DFT results

ωB97M-V/C-PCM//B3LYP-D4 run on the aqueous cleavage of the Si-O bond of SiH(OSiH3)2-OSiH3 (a cluster model of hydrogen silsesquioxane) by water (helped by H3PO4), 3 further explicit waters, etchant at 1 mol/L, associative path (remark: this method missed its lab check) finished: ΔG(separated reactants → reactant complex) at 25 °C = 28.1 kJ/mol, G(TS1) − G(separated reactants) for Si–O formation at 25 °C = 72.6 kJ/mol, ΔG(separated reactants → intermediate adduct) at 25 °C = 71.6 kJ/mol, ΔG(TS2, Si–O cleavage + 2 H transfers) vs. separated reactants at 25 °C = 80.2 kJ/mol, ΔG of the product complex vs. separated reactants (25 °C) = 33.0 kJ/mol
scalar-relativistic ωB97M-V run on an isolated pair of neutral Na and Mg atoms, lowest electronic state found, spin-unrestricted (remark: unlike r2SCAN's) finished: number of spin-up minus spin-down electrons with the atoms 0.6 Å apart = 1
LAK on r2SCAN geometries run on amorphous InGaZnO_x (In/Ga/Zn molar ratio 10/1/1), In atom (bonded to 6 O; 3.15 Å from the defect) at an O vacancy holding two H (charge 0; as two H on metals; the missing O was bonded to 2 In, 1 Ga and 1 Zn; nearest metals Ga at 2.2 Å, Zn at 2.2 Å, In at 2.2 Å, In at 2.3 Å and In at 3.6 Å) (remark: such values missed their lab check, which had only other elements; a learned potential made the glass) finished: QCC C_Q for In-115 = -135 MHz
LC-ωPBE-D3(BJ)/SMD//B3LYP-D4 with no outer waters run on binding of HPO4²⁻ to [Mg(H2O)6]²⁺ yielding [Mg(HPO4)(H2O)5] + H2O in aqueous solution, ligand, in any protonation state: phosphate (remark: the same calculation in ωB97M-V/SMD missed its lab check; the method's mean absolute error on like measurements is 8.8 log units) finished: base-10 logarithm of the binding constant K at 25 °C = 11.1
r2SCAN ΔSCF on HSE06 geometries run on amorphous Al2O3 on an amorphous InGaZnO4 substrate, O atom (bonded to 2 Ga at 1.88 to 1.98 Å and 1 Zn at 1.97 Å; 2.9 Å from the defect's centre; 2.6 Å into the amorphous InGaZnO4 from the interface) at a Ga vacancy with added 2 H (charge -1; 2.0 Å into the amorphous InGaZnO4 from the interface) in a stack (remark: atoms' shifts narrowly missed their lab check; one small model of the interface; includes a wider rearrangement of the stack; a lower structure may be missing) finished: O 1s core-level shift with respect to the mean binding energy in the interior of a-InGaZnO4 without the defect = -0.44 eV
r2SCAN run on amorphous InGaZnO_x (In/Ga/Zn molar ratio 1/1/4), O atom (bonded to 1 Ga and 3 Zn at 1.85 to 2.10 Å) (the lower in coupling of 2 such), defect-free, melt-quenched sample 1 (remark: such values missed their lab check; a learned potential made the glass) finished: ¹⁷O NMR quadrupolar coupling parameter C_Q = -1.94 MHz, electric field gradient asymmetry parameter = 0.57
r2SCAN+rVV10 run on amorphous SiO2 with 4.1 OH/nm², reaction O-H* + RuCp2 → O-Ru(C5H5)* + CpH (RuCp2 = bis(cyclopentadienyl)ruthenium) at a full inhibitor layer of (dimethylamino)trimethylsilane (bound by SiMe3(NMe2) + H* → SiC3H9* + C2H7N; 2.8 per nm²), less one molecule per cell,, 1.45 nm² of surface per supercell (remark: one patch of a glass that a learned potential made; the slab has a lower form) finished: dTS(H–C), reacting atoms = 1.36 Å, dTS(Ru–O), reacting atoms = 2.22 Å, dTS(O–H), reacting atoms = 1.25 Å, transition-state Ru···C separation, minimum of 5 reacting pairs = 2.22 Å, reacting Ru-C distance at the transition state, longest of 5 = 2.99 Å
transition-state theory on ωB97M(2)//PBE0-D3(BJ) run on gas-phase reaction Mo(NEt2)5 → Mo(NHEt)(NEt2)4 + C2H4 (remark: not checked against measurements) finished: log10 of the high-pressure-limit rate constant in s⁻¹ at 200 °C = -16.7, log10 of the high-pressure-limit rate constant in s⁻¹ at 300 °C = -11.4, log10 of the high-pressure-limit rate constant in s⁻¹ at 400 °C = -7.7
B3LYP-D4/C-PCM run on second transition state in the aqueous cleavage of the Si-O bond of Si(OH)3-OGe(OH)3 (a cluster model of SiGe's oxide) by HF with H3O⁺, 3 further explicit waters, etchant at 1 mol/L, its parts already together, associative path; at this point: H transfer finished: Si–O distance to the leaving group = 1.824 Å, absolute value of the imaginary frequency = 432 cm⁻¹
a collision-limit estimate on r2SCAN-D4//PBE0-D3(BJ) run on the gas-phase reaction GaF3(NHMe2) → GaF3 + HNMe2 (remark: not checked against measurements) finished: log10 k∞ (s⁻¹), upper bound, 200 °C = -1.7, log10 k∞ (s⁻¹), upper bound, 300 °C = 1.8, log10 k∞ (s⁻¹), upper bound, 400 °C = 4.2
PBEsol run on Ta2N (tantalum heminitride) (space group P-3m1, #164), silicon atoms randomly occupying tantalum lattice sites, 6.1 defects per 100 lattice sites, i.e. 9% of the Ta sublattice (remark: many defects may have changed form on relaxing; a cell changed shape, which a film might not allow) finished: theoretical density = 14.7 g/cm^3, relative volume difference from the pristine crystal with the same number of sites (uncertain by 0.5 percentage points or more) = -0.6 %
r2SCAN ΔSCF on r2SCAN+rVV10 geometries run on Al2O3 (amorphous, 7.2 surface F per nm²), surface Al atom (bonded to 4 O, and to Cl of the adsorbate; 3.1 Å below the adsorbate-free surface's top heavy atom) beside reacted HfCl4 (split into Cl3Hf (on F and O) and Cl (on Al)), surface coverage 0.90 nm⁻² (remark: its lab check passed, but had no case like this; one small patch, and a learned potential made the glass; the surface is metastable, as it has a lower form; other products may be lower) finished: ΔBE(Al 2p3/2) vs. the substrate peak = -0.32 eV, initial-state Al 2p3/2 chemical shift referenced to the substrate signal = -0.28 eV, Al 2p3/2 core-level shift from the substrate line (final-state part only) = -0.04 eV